compound	space group	theory	frequency of the highest phonon mode [cm⁻¹]	arithmetic mean of the phonon frequencies [cm⁻¹]	T_D derived from the average phonon frequency [K]	maximum phonon gap [cm⁻¹]	vibrational energy at 0 K [meV per atom]	specific heat at constant volume at 298 K [J g⁻¹ K⁻¹]
sodium barium strontium antimonide (Na3BaSr2Sb3)	Amm2	r²SCAN+rVV10	199	113	216	0	21.0	0.292